DFT results

Zr3Ge(110) surface (space group P42/n, #86)
functional: the study of a molecule's splitting in DFT (RPBE, on a path from the gas that only a learned potential relaxed)
remark: on (110)
dissociative adsorption barrier of gas-phase H2 (RPBE): 0.00 eV

Cd3ZnS4(010) surface (space group Pmn21, #31)
functional: RPBE
remark: on (010), nearest to Cd and S
dissociative adsorption barrier of gas-phase H2 (RPBE): 1.00 eV
transition-state energy E_TS for dissociative adsorption of H2 with the RPBE functional: 1.00 eV
dissociative chemisorption energy of H2 with fragments on neighbouring sites at the RPBE level: 0.78 eV

CeIn3(111) surface (space group Pm-3m, #221)
functional: RPBE
remark: on (111), next to Ce and In
dissociative adsorption barrier of gas-phase H2 (RPBE): 0.435 eV
DFT-RPBE H2 dissociation barrier relative to the adsorbed molecule: 0.52 eV
transition-state energy E_TS for dissociative adsorption of H2 with the RPBE functional: 0.43 eV
dissociative chemisorption energy of H2 with fragments on neighbouring sites at the RPBE level: 0.11 eV

Cu2CoO5(10-1) surface (space group C2/c, #15)
functional: RPBE
remark: on (10−1), nearest to O
dissociative adsorption barrier of gas-phase H2 (RPBE): 0.536 eV
transition-state energy E_TS for dissociative adsorption of H2 with the RPBE functional: 0.54 eV

BiRu2O6(0001) surface (space group P-31m, #162)
functional: RPBE
remark: on (0001), nearest to Bi and O
dissociative adsorption barrier of gas-phase H2 (RPBE): 0.798 eV
transition-state energy E_TS for dissociative adsorption of H2 with the RPBE functional: 0.80 eV

Li2RuO3(10-1) surface (space group C2/m, #12)
functional: RPBE
remark: on (10−1), next to O and Ru
dissociative adsorption barrier of gas-phase H2 (RPBE): 0.42 eV
DFT-RPBE H2 dissociation barrier relative to the adsorbed molecule: 0.51 eV
transition-state energy E_TS for dissociative adsorption of H2 with the RPBE functional: 0.42 eV
dissociative chemisorption energy of H2 with fragments on neighbouring sites at the RPBE level: -0.82 eV

TmPt2Cu(111) surface (space group P4/mmm, #123)
functional: RPBE
remark: on (111), nearest to Pt
dissociative adsorption barrier of gas-phase H2 (RPBE): 0.32 eV
transition-state energy E_TS for dissociative adsorption of H2 with the RPBE functional: 0.32 eV

zinc-blende AlAs(110) surface (space group F-43m, #216)
functional: RPBE
remark: on (110), next to Al and As
dissociative adsorption barrier of gas-phase H2 (RPBE): 1.02 eV
transition-state energy E_TS for dissociative adsorption of H2 with the RPBE functional: 1.02 eV
dissociative chemisorption energy of H2 with fragments on neighbouring sites at the RPBE level: 0.04 eV

Ni2Zn3Si(111) surface (space group Fd-3m, #227)
functional: RPBE
remark: on (111), next to Si and Zn
dissociative adsorption barrier of gas-phase H2 (RPBE): 0.58 eV
transition-state energy E_TS for dissociative adsorption of H2 with the RPBE functional: 0.58 eV
dissociative chemisorption energy of H2 with fragments on neighbouring sites at the RPBE level: -0.31 eV

HoCo2Ge2(001) surface (space group I4/mmm, #139)
functional: RPBE
remark: on the Ho side of (001), next to Ge and Ho
dissociative adsorption barrier of gas-phase H2 (RPBE): 0.619 eV
transition-state energy E_TS for dissociative adsorption of H2 with the RPBE functional: 0.62 eV

MgPtSi(010) surface (space group Pnma, #62)
functional: RPBE
remark: on (010), next to Mg, Pt and Si
dissociative adsorption barrier of gas-phase H2 (RPBE): 0.51 eV
transition-state energy E_TS for dissociative adsorption of H2 with the RPBE functional: 0.51 eV

NaMg3Al8(0001) surface (space group P3m1, #156)
functional: RPBE
remark: on the first side of (0001), nearest to Al and Mg
dissociative adsorption barrier of gas-phase H2 (RPBE): 1.01 eV
transition-state energy E_TS for dissociative adsorption of H2 with the RPBE functional: 1.01 eV